Simulation summary

When intermetallic RhAuBi3 (space group P2_1/c, #14) is calculated with r²SCAN+rVV10, the enthalpy of formation is -0.1 eV atom⁻¹.

When CuAg9 (space group Cmmm) is calculated with DFT-r2SCAN, the enthalpy of formation is 0.0 eV atom⁻¹.